Computed values

We ran PBEsol on a Hg_Al center in V3Al (Pm-3n, cubic) (site fraction 1/8) and found that its density of states within about 0.4 eV of the Fermi level is 1.408 states/eV per atom, its net spin moment of the cell is 0.000 μB and its largest spin moment on one atom is 0.000 μB.